Calculated properties

Within LAK on r2SCAN geometries, a Zn atom (bonded to 5 O; 3.85 Å from the defect) at interstitial H (charge +1; as a hydroxyl; nearest metals In at 2.6 Å, In at 2.7 Å, Zn at 2.8 Å, Zn at 3.0 Å and In at 3.1 Å) in underdense amorphous InGaZnO4 of density 5.53 g/cm³ (remark: such values missed their lab check; a learned potential made the glass) is found to have a ⁶⁷Zn quadrupole coupling C_Q (eQV_zz/h) of -15.4 MHz.